First-principles data

Mg2CuAg [P4/mmm] was studied in r²SCAN, where its unscreened plasma frequency equals 8.38 eV, its Fermi velocity v_F (rms) equals 12.6 ×10⁵ m/s, its ρλ equals 9.14 ×10⁻¹⁶ Ω m², its plasma frequency along the direction where it is lowest equals 8.15 eV, its ω_p,max equals 8.50 eV and its ρ × λ (best axis) equals 8.94 ×10⁻¹⁶ Ω m².
Within r2SCAN+rVV10 shifted to the HSE06 gap, Cs2PaI5Cl [I4mm] is found to have a threshold energy for direct absorption of 1 per micrometer of 4.23 eV, a theoretical absorption threshold measured from the band-gap energy of 0.98 eV, a threshold energy for direct absorption of 10 per micrometer of 5.25 eV, an α at 589 nm (direct transitions only) of 0.00 per μm and an ideal solar cell efficiency for a 0.5 μm thick absorber with direct absorption only of 0.1 %.
Within r2SCAN+rVV10, C8H7ClN2 [C2/c] is found to have a zz component of the Cl electric-field-gradient tensor in its principal axis system of 34.5 ×10²¹ V/m², an asymmetry parameter η of the Cl EFG tensor of 0.09, a magnitude of C_Q(Cl) of 68.2 MHz and a position of the highest-frequency peak in the chlorine NQR spectrum of 34.1 MHz.
Within r2SCAN+rVV10 shifted to the HSE06 gap, RbAgBiBr6 [C2] is found to have a theoretical absorption threshold measured from the band-gap energy of 0.13 eV, a threshold energy for direct absorption of 10 per micrometer of 1.31 eV, an α at 589 nm (direct transitions only) of 14 per μm and an ideal solar cell efficiency for a 0.5 μm thick absorber with direct absorption only of 22.8 %.
Within r2SCAN+rVV10, In2Sn2Se5 [C2/m] is found to have a V/N of 30 Å³/atom.
Within r²SCAN, ScZr5 [Cmmm] is found to have an E_f of 0.1 eV atom⁻¹.
Within r²SCAN, Mg3Au2Al7 [R-3m] (remark: metallic, and in good metals electrons carry most of the heat) is found to have a ratio of bulk modulus to shear modulus of 2.81, a longitudinal wave velocity of 4.87 km s⁻¹, a v_t of 2.39 km s⁻¹, an average acoustic velocity of 2.69 km s⁻¹, a Debye characteristic temperature of 304 K and a κ_L,min of 0.78 W m-1 K-1.
Within r2SCAN + spin-orbit coupling, C20H20S2 [P-1] is found to have a spin-splitting energy ΔE (VB) of 0.00 meV, a linear spin-splitting coefficient for holes of 0.00 eV Å, a spin-orbit-induced spin splitting in the conduction band of 0.00 meV and a SOC-induced spin-splitting parameter α (conduction band) of 0.00 eV Å.